Calculated properties

LDA predicts that GeSi4C5 in R3m, #160 has a mean electron effective mass of 0.30 m_e.
PBE predicts that PtPd2NiGe4 in Pm, #6 (ε_[100] = -0.5%, uniaxial) has a longest distance from Pt to its first shell of neighbours of 3.007 Å and a mean transverse strain of 0.196 %.
PBEsol predicts that a sheet of MoS2 (-0.8% uniaxial strain in its plane, at right angles to a shortest lattice vector) (remark: without LO-TO splitting) has a highest zone-center phonon frequency of 473 cm-1.
PBEsol gives SnSi3 in P3m1, #156 (+4.5% shear, axes [11-20] and [0001]) a calculated band gap of 0.00 eV.
PBEsol gives LiBiO3 in R3, #146 (remark: doubtful) a density of states within about 0.4 eV of the Fermi level of 0.240 states/eV per atom.
r2SCAN+D3(BJ) gives Li6CuZn in P-6m2, #187 a density of states within about 0.2 eV of the Fermi level of 0.373 states/eV per atom.
MEAM (force field) predicts that CrNi3 in R-3m (-1.2% biaxial strain in the (0001) plane) has a volume of 11.0 Å³/atom.
PBEsol predicts that NiAgCu2 in P2, #3 ((001) in-plane biaxial strain of +4.5%) has a longest distance from Cu to its first shell of neighbours of 2.824 Å and a strain normal to the (001) plane of -3.416 %.
r2SCAN+rVV10 gives NaCl-type TlI a shear modulus (Hill average) of 6.67 GPa, a Young's modulus (Hill average) of 17.84 GPa, an energy relative to the Cmcm structure of 17.10 meV/atom and a Poisson's ratio (Hill average) of 0.337.
RPBE gives PbSi2N4 in I-42d a mean electron effective mass of 0.25 m_e.
r²SCAN predicts that PtCuAl in I4mm, #107 (P = 9 GPa) has a density of states within about 0.2 eV of the Fermi level of 0.326 states/eV per atom and a mean Fermi velocity of 8.869 10⁵ m/s.
rVV10 gives Ge4SSe2Te in Cm, #8 a hole mass (harmonic mean over directions) of 0.596 m_e and an energy relative to the Pm order with 44% unlike pairs of 0.577 meV/atom.